dried amorphous SiO2, with strained, exposed Si and 1.4 free OH per nm², surface Si atom (bonded to 3 O, and to Cl of the adsorbate; 1.5 Å below the adsorbate-free surface's top heavy atom) beside reacted Si(nPr)Cl3 (split into C3H7Cl2Si (on O) and Cl (on Si)), coverage 0.69 per nm² by PBEsol ΔSCF on r2SCAN+rVV10 geometries (remark: its lab check passed, but had no case like this; one small patch, and a learned potential made the glass; the surface is metastable, as it has a lower form; other products may be lower) => Si 2p3/2 XPS binding energy referred to the vacuum level of the surface before adsorption and calibrated to a single measured peak 108.92 eV, Si 2p3/2 relative binding energy (substrate line set to zero) 0.35 eV
La2Si2O7 in the amorphous state, reaction Si-O + H2O → Si-OH + H-O of one molecule with one Si-O bond, at one 1.59 Å bond picked for a low transition state, with the attacked Si bonded to 4 O, and the leaving O to 1 Si and 2 La at angles of 105° and 141° to the bond by transition-state theory on r2SCAN+rVV10 (remark: not checked against measurements; a learned potential made the glass; other bonds change too; the search is unsure in glasses with a metal; includes the molecule's move from another atom, where it may react more easily; rough, as the saddle's unstable mode wasn't resolved; the attacked bond doesn't fully break; a higher saddle may lie on the way; no tunnelling or back reaction) => log₁₀ k (k in s⁻¹, from the reactant complex, 400 °C) 7.3, log₁₀ k (k in s⁻¹, from the reactant complex, 900 °C) 9.8
In2O3 in the amorphous state, In atom (neighbours O at 2.07, 2.07, 2.07, 2.16 and 2.19 Å; nearest metal In at 3.15 Å), defect-free, quenched sample 2 by HSE06 ΔSCF on r2SCAN geometries (remark: not checked against measurements; a learned potential made the glass) => core-electron binding energy shift ΔCEBE of In 3d from the In mean in the defect-free film -0.30 eV
alpha-Al2O3 [R-3c], P on O's site, charge 0, spin 1/2, about C2 symmetry, nucleus: O with 4 Al at 1.86 to 2.03 Å, 2.73 Å from the atom with the most spin, mean of 2 alike by r2SCAN on HSE06 geometries (remark: in a test radical the isotropic part was over 25% off the all-electron value) => ¹⁷O hyperfine coupling (A_xx + A_yy + A_zz)/3 -10.3 MHz, ¹⁷O axial hyperfine parameter b with A∥ = a + 2b -4.30 MHz
free-standing defect-free H-phase WSe2 monolayer with one Ru adatom, at 2% biaxial tensile strain, at the transition state for passing through by r2SCAN+rVV10 => atom-to-midplane distance of the sheet 0.00 Å, q_Bader(Ru) 0.02 e, atomic moment of ruthenium by Hirshfeld analysis 0.73 μ_B, total magnetization 2 μ_B, closest Ru–W distance 2.42 Å, closest Ru–Se distance 2.54 Å
silicon replacing hafnium paired with a vacancy of oxygen at the 180-degree domain wall on (010) in polar orthorhombic (Pca21) Hf0.5Zr0.5O2, with the tetragonal pattern reversed and the polar layers in register, which is locally Pbca, cations ordered in planes that alternate along c, charge 0, defect at (0, 0, 0) and (0.25, -0.25, -0.25) of the non-polar parent's cell, 3-fold O site, one defect per 53 Å² of wall, wall moving with oxygen crossing the cation plane by r2SCAN on r2SCAN+rVV10 geometries (remark: not checked against measurements) => DW migration barrier, defect-free, same wall area 0.774 eV
the gas-phase dissociative ionization e⁻ + Se(CF3)Cl → Se(CF3)⁺ + Cl + 2 e⁻ by ωB97M-V//ωB97X-D3(BJ) (remark: not checked against measurements) => thermochemical threshold at 0 K 12.54 eV
a free-standing (110) film of 2 cation layers cut from tetragonal (P42/nmc) HfO2, indexed on a 3.6 × 3.6 × 5.2 Å cell, with 2 × (O replaced by 2 F) on each face per 26 Å² cell by HSE06 on r2SCAN+rVV10 geometries (remark: not checked against measurements; the film left that phase as it relaxed, and what it became depends on the search; the bare film was held to its symmetry) => ΔE_rxn per O exchanged for 2 F (clean-slab reference, HF consumed, H2O formed, negative if favored) -3.529 eV
HCHO/IrAl(110) with mixed Al/Ir termination by r2SCAN+rVV10//rev-vdW-DF2 (remark: the same calculation in rev-vdW-DF2 missed its lab check on binding energies) => free energy of adsorption with harmonic vibrational contributions at 200 °C and 10 Pa -0.23 eV, free energy of adsorption with harmonic vibrational contributions at 300 °C and 10 Pa 0.03 eV, free energy of adsorption with harmonic vibrational contributions at 400 °C and 10 Pa 0.30 eV
W [Im-3m], Si migration by the vacancy mechanism, path: the lowest for long-range travel, on W's site, paired with a vacancy of W by DFT (PBEsol) (remark: this method missed its lab check) => migration barrier at a hydrostatic volumetric strain of -1.5% 1.852 eV, migration barrier at a hydrostatic volumetric strain of +1.5% 1.849 eV, diffusion barrier with -2% equibiaxial strain applied in the (110) plane (most favourable orientation) 1.719 eV, diffusion barrier with +2% equibiaxial strain applied in the (110) plane (most favourable orientation) 1.710 eV, lowest migration barrier over all orientations with uniaxial stress along [100] giving -1% strain 1.838 eV, lowest migration barrier over all orientations with uniaxial stress along [100] giving +1% strain 1.836 eV
amorphous 3:1:1 indium-gallium-zinc oxide, O atom (bonded to 4 Zn at 1.96 to 2.05 Å), defect-free, quenched sample 4 by LAK on r2SCAN geometries (remark: such values missed their lab check; a learned potential made the glass) => ¹⁷O quadrupole coupling constant (C_Q) -0.74 MHz
gaseous Hf(CF3)(OMe)3, name: trimethoxo(trifluoromethyl)hafnium by ωB97M-V//ωB97X-D3(BJ) => F 2p character of the orbital vacated on vertical ionization 36 %, C 2p character of the orbital vacated on vertical ionization 24 %, C 2s character of the orbital vacated on vertical ionization 12 %, Hf 5d character of the orbital vacated on vertical ionization 9 %, O 2p character of the orbital vacated on vertical ionization 8 %, proportion of the orbital losing an electron on vertical ionization that is not described by the free atoms' occupied shells 5 %
3-atom Ti nucleus on a Mo(110) substrate, lowest form found, unreacted with the surface by RPBE (remark: the same calculation in r2SCAN+rVV10 missed its lab check) => energy gain per atom on clustering of isolated adatoms (positive if clustering is favorable) 0.25 eV, energy cost of splitting off one atom as an isolated adatom 0.47 eV, formation energy per atom with respect to bulk metal -0.11 eV, per-atom atomization energy of the supported cluster, to free atoms and the bare surface 4.93 eV
the gas-phase insertion TaF5 + SiH2 → Ta(SiH2F)F4 by ωB97X-D3(BJ) => first reactant's reacting Ta–F bond length 1.85 Å, Mayer bond order (MBO) of the reactive Ta–F bond in the first reactant 1.07, Ta partial charge in the first reactant (Hirshfeld scheme) 1.04 e
gas-phase ion-pair formation e⁻ + Mo(NtBu)Br2 → MoBr2⁻ + NtBu⁺ (rearranged) + e⁻ by r2SCAN-D4//ωB97X-D3(BJ) (remark: not checked against measurements) => thermochemical threshold at 0 K 8.22 eV
aqueous reaction with reactants HF and Si(OH)(SiH3)2(SnH3) and products SiF(OH)(SiH3)(SnH3) and SiH4, undissociated molecules at 1 mol/L in pure water, no explicit solvent by LC-ωPBE-D3(BJ)/SMD//B3LYP-D4 (remark: checked against only a few measurements; the continuum hydrates HF too weakly) => ΔG at 25 °C -115.4 kJ mol⁻¹
Si2N2O [Cmc2_1], H interstitial (H_i), charge +1 by r2SCAN meta-GGA (remark: such values missed their lab check) => N 1s E_B(defective) − E_B(pristine) in the initial-state picture for an atom 3.0 Å from the defect centre 0.80 eV, O 1s E_B(defective) − E_B(pristine) in the initial-state picture for an atom 3.3 Å from the defect centre 0.59 eV, O 1s E_B(defective) − E_B(pristine) in the initial-state picture for an atom 3.6 Å from the defect centre 1.06 eV, N 1s E_B(defective) − E_B(pristine) in the initial-state picture for an atom 3.7 Å from the defect centre 0.92 eV
rutile TiO2 with 1 Al for Ti and 1 V for Ti in 16 formula units, lowest arrangement found, stress-free, space group Cm, the ideal rutile cell's axes a ≤ b by DFT-LDA (remark: not checked against measurements; the cell is polar, so this may be a frozen ferroelectric's response; undoped rutile TiO2 comes out much too soft; includes local shifts around the defects) => ionic polarisation using formal charges 8.0 μC/cm²
Al4Ca [I4/mmm], Al–Ca vacancy pair by r2SCAN meta-GGA (remark: not checked against measurements; a lower path may exist) => migration volume in the basal plane 32.3 Å³, unstable-mode frequency (magnitude) at the saddle point for a jump in the ab plane 2.0 THz
unsupported 6-cation-layer (001) slab cleaved from ferroelectric o-HfO2 (Pca21), polar axis c, 1×2 cell, with 2 × (OH⁻ added on the positive face and H⁺ added on the negative face), doped with 1 Y for Hf and 1 interstitial H per 52 Å² cell, dopants in the outermost cation layer at the polarization's negative face by one-shot HSE06 on r2SCAN+rVV10 orbitals and geometries (remark: the same calculation in r2SCAN+rVV10 missed its lab check; includes a lasting rearrangement of the host with the dopants in the middle) => dopant segregation energy E_seg referenced to the film's middle layers (negative when segregation is favoured) -1.636 eV per Y
amorphous 2:2:1 indium-gallium-zinc oxide, O atom (bonded to 2 In and 1 Ga; 2.99 Å from the defect) at interstitial H (charge +1; as a hydroxyl; nearest metals Zn at 2.5 Å, Zn at 2.7 Å, Ga at 2.8 Å, In at 2.8 Å and In at 2.9 Å) by r2SCAN meta-GGA (remark: such values missed their lab check; a learned potential made the glass) => ¹⁷O quadrupole coupling constant (C_Q) 4.55 MHz, quadrupolar asymmetry 0.65
amorphous In-Zn oxide (In:Zn = 1:3), Zn atom (bonded to 4 O; 2.36 Å from the defect) at interstitial H (charge +1; as a hydroxyl; nearest metals Zn at 2.4 Å, Zn at 2.5 Å, Zn at 2.5 Å, Zn at 2.5 Å and In at 2.6 Å) by HSE06 on r2SCAN geometries (remark: such values missed their lab check; a learned potential made the glass) => electric quadrupole interaction constant C_Q(⁶⁷Zn) -26.4 MHz
diamond cubic Si [Fd-3m], interstitial Sc, charge +1, spin 1, about C3v symmetry, nucleus: Si with 4 Si at 2.35 to 2.48 Å and 1 Sc at 2.77 Å, 2.77 Å from the atom with the most spin, mean of 3 alike by r2SCAN on HSE06 geometries (remark: the ground state is unsure) => atomic spin population (Voronoi partitioning) 0.071 electrons
vacuum-separated ZrO2 (100) slab containing 8 cation planes and constructed from the antipolar orthorhombic structure (space group Pbca), indexed on a 10.1 × 5.3 × 5.1 Å cell, bare by r2SCAN+rVV10 (remark: not checked against measurements; the k-mesh can miss a band edge) => energy from the valence band maximum to the vacuum level (average of both surfaces) 7.39 eV, mean electron affinity of the two faces 3.33 eV, calculated VBM–CBM gap (counting any surface states) 4.06 eV